1. tetragonal BaAl2Ge2 (space group I4/mmm), (101) surface, film thickness 12.1 Å: r²SCAN (remark: doubtful: it includes the strain energy of another functional's geometry) surface energy 0.71 J/m²
2. tetragonal SrZnSb2 (space group P4/nmm), neutral vacancy on the Sb sublattice (8-fold site), 32-atom simulation cell: GGA-PBEsol density of states within about 0.4 eV of the Fermi level 0.271 states/eV per atom
3. LiCl (space group F-43m), neutral Cl vacancy, 54-atom cell: r²SCAN net spin moment of the cell 1 μB, largest spin moment on one atom 0.039 μB
4. hexagonal CoSn8 (space group P-62m), (10-10) surface, film thickness 20.8 Å: vdW-DF3-opt1 (remark: doubtful: it includes the strain energy of another functional's geometry) surface energy 0.43 J/m²
5. orthorhombic Pd2NiTe2 (space group Ibam), (010) surface, film thickness 5.6 Å: r²SCAN work function 4.61 eV
6. trigonal In3N2As (space group P3m1), Ge at the As position (site 2 of 2), 1/6 substitution: MACE-MPA-0 (machine-learned potential) substitution energy 0.70 eV
7. gamma-H4NI, neutral vacancy on the H sublattice, 48-atom simulation cell: PBEsol+D3(BJ) net spin moment of the cell 1 μB, largest spin moment on one atom 0.281 μB
8. tetragonal LaZnSi (space group I41md): PET-MAD-S 1.6 (machine-learned potential) shear modulus (Hill average) 35.00 GPa, Young's modulus (Hill average) 87.87 GPa, elastic constant C11 104.3 GPa, elastic constant C12 39.75 GPa, elastic constant C13 32.70 GPa, elastic constant C33 120.2 GPa